DFT results

[PBE] sodium strontium phosphide (NaSrP) (space group No. 189), (0001)-plane biaxial strain: -0.5%: perpendicular strain ε_⊥ along the (0001) normal = 0.235 %
[rev-vdW-DF2] ordered MoSe0.5Te1.5 (space group No. 156), (0001)-plane biaxial strain: +1.2%: perpendicular strain ε_⊥ along the (0001) normal = -0.596 %
[PBE] barium lanthanum tantalum oxide (Ba2LaTaO6) (space group No. 148), (0001)-plane biaxial strain: +3%: perpendicular strain ε_⊥ along the (0001) normal = -2.442 %
[PBE] ordered Ga0.25Al0.75P0.25As0.75 (space group No. 160), (0001)-plane biaxial strain: -1%: perpendicular strain ε_⊥ along the (0001) normal = 0.484 %
[PBE+D3(BJ)] ordered W0.5Mo0.5S2 (space group No. 187), (0001)-plane biaxial strain: +0.5%: perpendicular strain ε_⊥ along the (0001) normal = -0.163 %
[PBE] LuMnNi4In2 (space group R-3m), +1.6% biaxial strain in the (0001) plane: perpendicular strain ε_⊥ along the (0001) normal = -1.219 %
[PBE] MgZn3O4 (space group P3m1), +1.2% biaxial strain in the (0001) plane: perpendicular strain ε_⊥ along the (0001) normal = -1.174 %
[PBE] C1 N1 Ta1 Zr1 (space group No. 160), (0001)-plane biaxial strain: +4.5%: perpendicular strain ε_⊥ along the (0001) normal = -3.238 %
[PBE] tantalum chromium aluminum carbide (Ta5Cr3Al2C6) (space group No. 156), (0001)-plane biaxial strain: +1.5%: perpendicular strain ε_⊥ along the (0001) normal = -1.186 %
[PBEsol] HfSiC2 (space group P63mc), -0.8% biaxial strain in the (0001) plane: perpendicular strain ε_⊥ along the (0001) normal = 0.728 %
[PBEsol] titanium carbide (Ti8C5) (space group No. 166), (0001)-plane biaxial strain: +0.5%: perpendicular strain ε_⊥ along the (0001) normal = -0.279 %
[PBE+D3(BJ)] tantalum tungsten molybdenum selenide (TaWMo2Se8) (space group No. 156), (0001)-plane biaxial strain: +1%: perpendicular strain ε_⊥ along the (0001) normal = -0.350 %
[r2SCAN] Al3 As1 P1 Sb1 (space group No. 156), (0001)-plane biaxial strain: -3%: perpendicular strain ε_⊥ along the (0001) normal = 1.523 %
[PBEsol] As1 Ca2 Cl1 (space group No. 156), (0001)-plane biaxial strain: +1.5%: perpendicular strain ε_⊥ along the (0001) normal = -1.047 %
[PBE] tantalum niobium carbide (TaNb3C3) (space group No. 160), (0001)-plane biaxial strain: +0.5%: perpendicular strain ε_⊥ along the (0001) normal = -0.317 %
[rev-vdW-DF2] C4 Pb1 Si4 Sn1 (space group No. 156), (0001)-plane biaxial strain: +1.6%: perpendicular strain ε_⊥ along the (0001) normal = -0.217 %
[PBE+D3(BJ)] Mo1 Se1 Te1 (space group No. 187), (0001)-plane biaxial strain: +0.5%: perpendicular strain ε_⊥ along the (0001) normal = -0.217 %
[PBE] tungsten niobium carbide (WNb2C3) (space group No. 164), (0001)-plane biaxial strain: +2%: perpendicular strain ε_⊥ along the (0001) normal = -1.490 %
[PBE] Mg2CdZn3O6 (space group P3m1), +1% biaxial strain in the (0001) plane: perpendicular strain ε_⊥ along the (0001) normal = -0.981 %
[PBEsol] delta2-MoN, (0001)-plane biaxial strain: -0.5%: perpendicular strain ε_⊥ along the (0001) normal = 0.310 %
[PBE] tantalum niobium carbide (Ta4Nb3C7) (space group No. 166), (0001)-plane biaxial strain: -1%: perpendicular strain ε_⊥ along the (0001) normal = 0.707 %
[PBE] rubidium tin oxide (Rb2Sn2O3) (space group No. 166), (0001)-plane biaxial strain: -0.5%: perpendicular strain ε_⊥ along the (0001) normal = 0.122 %
[PBEsol] ordered NiP0.5As0.5 (space group No. 187), (0001)-plane biaxial strain: +2%: perpendicular strain ε_⊥ along the (0001) normal = -1.730 %
[PBE+D3(BJ)] Pt3 Se4 Te2 (space group No. 164), (0001)-plane biaxial strain: +1.5%: perpendicular strain ε_⊥ along the (0001) normal = -1.929 %